Computed values

Task: estimate the r²SCAN+D3(BJ) result for a freestanding sheet of MoSTe (space group R3m) (layer number N = 1).
Answer: cleavage energy 0.55 J/m²

Task: estimate the DFT-LDA result for a sheet of 3R-MoSSe (space group R3m) (3 layers).
Answer: cleavage energy 0.38 J/m²

Task: estimate the PBE+D3(BJ) result for a freestanding sheet of WVS4 (space group C2/m) (2-layer stack).
Answer: cleavage energy 0.62 J/m²

Q: What does MACE-MPA-0+D3(BJ) (machine-learned potential) give for a freestanding sheet of Sb4AsTe4Br (space group Cm) (layer number N = 1)?
A: The cleavage energy is 0.43 J/m².

Task: estimate the PBE+D3(BJ) result for a sheet of GeAsSe (space group Pnna) (1 layer).
Answer: cleavage energy 0.36 J/m²

Task: estimate the PBE+D3(BJ) result for a sheet of W3MoSTe7 (space group Pm) (2 layers).
Answer: cleavage energy 0.58 J/m²

Task: estimate the PBEsol+D3(BJ) result for a sheet of CNH6F (space group R3m) (3 layers).
Answer: cleavage energy 0.67 J/m²

Q: What does PET-OMat-S+D3(BJ) (machine-learned potential) give for a sheet of MnBi2Te4 (space group R-3m) (1 layer)?
A: The cleavage energy is 0.41 J/m².

Q: What does rVV10 give for a freestanding sheet of WSeTe (space group P6_3mc) (2-layer stack)?
A: The cleavage energy is 0.52 J/m².

Task: estimate the PET-OMat-S+D3(BJ) (machine-learned potential) result for a freestanding sheet of BiSbSTe2 (space group R3m) (3-layer stack).
Answer: cleavage energy 0.42 J/m²

Q: What does PBE+D3(BJ) give for a freestanding sheet of ε-InSe (space group P-6m2) (layer number N = 1)?
A: The cleavage energy is 0.31 J/m².

Task: estimate the rev-vdW-DF2 result for a sheet of MnNiCl2I2 (space group Cm) (2 layers).
Answer: cleavage energy 0.25 J/m²

Task: estimate the DFT-LDA result for a freestanding sheet of TiSnSe4 (space group C2/m) (3-layer stack).
Answer: cleavage energy 0.27 J/m²

Task: estimate the rev-vdW-DF2 result for a freestanding sheet of SnBiSbTe4 (space group R3m) (layer number N = 1).
Answer: cleavage energy 0.33 J/m²

Task: estimate the PBE+D3(BJ) result for a freestanding sheet of rhombohedral BiI3 (2-layer stack).
Answer: cleavage energy 0.21 J/m²

Task: estimate the PBE+D3(BJ) result for a freestanding sheet of BiSbSe2I2 (space group Pmc2_1) (2-layer stack).
Answer: cleavage energy 0.62 J/m²